Simulation summary

* ordered MgSe0.5Te0.5 (space group R-3m, No. 166): LDA (remark: doubtful: it includes the strain energy of another functional's geometry) energy per atom referenced to the P3m1 structure -16.60 meV per atom
* ZrSSe (space group P63mc, No. 186): PBE0 (remark: doubtful: it includes the strain energy of another functional's geometry) energy per atom referenced to the P3m1 structure 1.22 meV per atom
* AGS (space group R3m, No. 160): r²SCAN energy per atom referenced to the P3m1 structure 31.54 meV per atom
* Mg2STe (space group I-42d): r²SCAN energy per atom referenced to the P3m1 structure -35.41 meV per atom